a-Si₃N₄ with 4.3 NH₂/nm² and 4.3 NH/nm², reaction C5H7O2* + H* → Hacac at a full inhibitor layer of acetylacetone (enol) (bound by Hacac + NH2* → C5H7O2* + NH3; 3.4 per nm²), simulation cell cross-section 1.16 nm²; transition-state theory on optB88-vdW//r²SCAN+rVV10 (remark: r2SCAN+rVV10 missed its lab check on layers' densities and losses; a higher saddle may lie on the way; from a constrained structure, not a true saddle; its edge-sharing tetrahedra may be unusually reactive; one patch of a glass that a learned potential made; the slab has a lower form; with estimated vibrations); Ea(forward, 250 °C) in the Arrhenius rate law 3.80 eV; log10 of the first-order rate constant of the forward reaction in s⁻¹ at 250 °C -23.2
beta-Ga2O3 [C2/m], Mg on Ga's site next to interstitial H, charge +1, spin 1/2, on the Ga site with 6 O at a mean 2.00 Å, about C1 symmetry, nucleus: Mg with 6 O at 1.97 to 2.18 Å, part of the defect, 2.13 Å from the atom with the most spin; r²SCAN on HSE06 geometries; ²⁵Mg nuclear quadrupole coupling constant -9.59 MHz; local spin population from Voronoi analysis -0.004 electrons
single Na atom on free-standing monolayer 1H-MoS₂ with a V_MoS3 vacancy complex (one Mo and three neighbouring S, cut from the upper face), adsorbed state for incidence from below; r²SCAN+rVV10; Bader partial charge of sodium 0.89 e; Hirshfeld spin population of Na, N↑ − N↓ 0.02 Bohr magnetons; total spin magnetic moment 1 Bohr magnetons; closest Na–S distance 2.86 Å; closest Na–Mo distance 3.36 Å
diplatinum silicide (Pt₂Si) [I4/mmm], (213) surface plane, outer planes as cut: Pt/Pt/Si/Pt at depths of 0.0/0.7/1.0/1.3 Å, axes: 4.0 × 4.0 × 6.0 Å; RPBE//rev-vdW-DF2 (remark: not checked against measurements); surface formation energy (at mid-range chemical potentials) 1.56 J/m2
low-density a-InGaZnO₄ (ρ = 5.24 g/cm³), Zn atom (neighbours O at 1.86, 1.93, 2.03 and 2.12 Å; nearest metal Ga at 2.77 Å), defect-free quenched configuration #3; r²SCAN ΔSCF (remark: not checked against measurements; a learned potential made the glass); Zn 2p core-level binding energy shift relative to the Zn average in the defect-free film -0.14 eV
H_i near the a-Al₂O₃/a-SiO₂ interface, within amorphous SiO₂, 0.3 Å off interface 2, attached to 1 O in charge state q = +1, to 1 Al in charge state q = -1; DFT-HSE06 (remark: one site in one model; the H stays a proton, with its electrons on the stack's own atoms; this method missed its lab check); a_iso (29Si, atom with the most spin, q = 0) -1158.5 MHz
MoOF₄_ads + BH₂_ads → MoOF₃_ads + BH₂F_ads over Mo(110); RPBE//rev-vdW-DF2 (remark: this method puts whole depositions too far uphill); surface reaction energy ΔE, each adsorbate in its own cell -0.60 eV
OH-terminated amorphous SiO₂ (4.1 OH nm⁻²), triisobutylaluminium adsorbed, simulation cell cross-section 1.45 nm²; r²SCAN+rVV10 (remark: not checked against measurements; one patch of a glass that a learned potential made; the slab has a lower form); molecular adsorption energy, E(surface + molecule) − E(surface) − E(molecule) -1.50 eV